TaIrSn (F4̄3m, no. 216) / r2SCAN / enthalpy of formation -0.62 eV/atom
Ag₂ThF₆ (P6̄2m, no. 189) / r2SCAN / calculated Eg 3.01 eV
Li₂Mg₄Ag₂Si₃ (Immm, no. 71) / r2SCAN / enthalpy of formation -0.14 eV/atom
CdGeN₂ (I4̄2d, no. 122) / the Wannier-Mott model (on r²SCAN's masses and permittivity) / exciton binding energy in the hydrogenic Wannier model 0.034 eV / Wannier-Mott exciton radius 33.4 Å
K₃Ag₂Cl₅ (Imm2, no. 44) / HSE06 / calculated lowest direct bandgap 4.10 eV
Cu₃Ge (Cmmm, no. 65), compare: elements / LDA / DFT-LDA atomic volume 12.47 Å³/atom / energy of formation ΔEf (DFT-LDA) 0.073 eV/atom
vacancy-ordered double perovskite K2PdCl6 (Fm-3m) / r2SCAN / enthalpy of formation -1.40 eV/atom [measured: formation enthalpy = -1187 kJ/mol (single crystal, 298 K)]
Ni₃In₂S₂ (R3̄m, no. 166) / PBEsol / electrical resistivity at 300 K 31.3 μΩ cm
Ba₄Sn₃ (I4̄3d, no. 220) / r²SCAN+rVV10 / enthalpy of formation -0.61 eV/atom
Sr₃As₈P₆ (P2₁/c, no. 14) / r²SCAN+rVV10 / enthalpy of formation -0.52 eV/atom
K2Mg(TeO3)2 (R-3m) / r2SCAN / enthalpy of formation -1.73 eV/atom
LiZr3N4 (I4/mmm) / r2SCAN / r2SCAN electron-phonon resistivity at 300 K in the lowest-resistivity direction 20.32 μΩ cm / r2SCAN electrical resistivity anisotropy ratio (max/min) 1.67 / r2SCAN electron-phonon resistivity at 77 K in the Ziman approximation 1.60 μΩ cm / relative temperature coefficient of the electron-phonon resistivity, d(ln ρ)/dT, at 300 K 0.47 % per K / τ_Drude (300 K, r2SCAN) 9.5 fs / Drude plasma frequency calculated with r2SCAN 4.67 eV